Simulation summary

Ca3Sc3ZnS8 (R-3m), neutral native S interstitial, relative to the pure elements, supercell of 60 atoms | DFT (LDA) (remark: doubtful: it includes the strain energy of another functional's geometry) | formation enthalpy 0.54 eV
FrNa2P (Pmmn), neutral Fr-site vacancy, relative to the pure elements, supercell of 32 atoms | DFT (r2SCAN) | formation enthalpy 1.57 eV
Zr3C2 (R-3m), neutral interstitial H, 35-atom host supercell, C-rich regime | AM05 (remark: doubtful: it includes the strain energy of another functional's geometry) | formation enthalpy -0.81 eV
Ca4Sb2S (I-42d), neutral Sb vacancy, 28-atom cell, from the pure elements | GAM | formation enthalpy 2.35 eV
Al6As5Sb (C222), neutral As-site vacancy (site 2 of 3), relative to the pure elements, supercell of 24 atoms | PET-OMat-S (machine-learned potential) | formation enthalpy 3.60 eV
SnGe2Si3N8 (Imm2), neutral N vacancy (next to 2 Ge and 2 Si), 28-atom cell, from the pure elements | r2SCAN+rVV10 (remark: doubtful: it includes the strain energy of another functional's geometry) | formation enthalpy 4.38 eV
Mg10LaPd2 (P-1), neutral interstitial H, relative to the pure elements, supercell of 26 atoms | r2SCAN+SOC (remark: doubtful: it includes the strain energy of another functional's geometry) | formation enthalpy -0.26 eV
Pd2AgZn (Fm-3m), neutral Zn-site vacancy, relative to the pure elements, supercell of 32 atoms | DFT (r2SCAN) | formation enthalpy 2.33 eV